Computed values

formula	space group	system	functional	remark	result
PtCuAl	F-43m	-	PBEsol	-	cell volume per atom 15.3 Å3/atom
NbSi4C5	I-4m2	+1% axial strain along [001] at fixed cross-section	BLYP	-	theoretical E_gap 0.00 eV
La2CNIBr	-	isolated sheet	PBEsol	-	lattice constant a 3.997 Å; unit-cell parameter b 7.479 Å; ⟨dNN⟩ 2.279 Å; vertical height h between the lowest and highest atoms 6.934 Å
Ta3Nb4Ru7	P4mm	-	PET-OMat-S (machine-learned potential)	without LO-TO splitting	highest optical phonon frequency at Γ 213 cm^-1
Ba3TaTi2O9	P4/mmm	+1% uniaxial strain along [110]	MACE-MPA-0 (machine-learned potential)	-	strain energy 1.007 meV per atom; uniaxial normal stress (compression negative) 2.361 GPa
Pb2SnCd2S5	R3m	-	PBEsol	-	theoretical E_gap 0.54 eV
ordered Re3Sn0.5Ge0.5C	P4/mmm	-	PBE	-	DOS within ~0.2 eV of EF 0.964 states/eV per atom
TmLa	P-6m2	+3.38% shear strain between [1-100] and [11-20]	PBE	-	DOS within ~0.2 eV of EF 4.577 states/eV per atom; ⟨vF⟩ 0.893 10⁵ m/s; spin polarization near EF -70.08 %; largest local magnetic moment (spin contribution) 1.254 μB; strain energy 1.314 meV per atom; shearing stress (τ) 0.348 GPa